First-principles data

We ran r²SCAN+U on LiV(SO4)2 (space group P1) and found that its nearest neighbours (S–O) is 1.43 Å, its nearest neighbours (Li–O) is 1.90 Å and its nearest neighbours (V–O) is 1.94 Å. When Zr2PtAl3 (space group P63/mmc) is calculated with r2SCAN, the energy of formation is -0.9 eV per atom.